First-principles data

compound  case  theory  remark  oxygen-17 quadrupolar coupling C_Q [MHz]  quadrupolar asymmetry
InGaZnO4 in the amorphous state  O atom (bonded to 2 In and 1 Ga; 1.43 Å from the defect) at interstitial H (charge +1; as a hydroxyl; nearest metals Ga at 2.3 Å, In at 2.7 Å, In at 2.8 Å, Ga at 2.8 Å and In at 3.0 Å)  DFT-r2SCAN  such values missed their lab check; a learned potential made the glass  3.31  0.25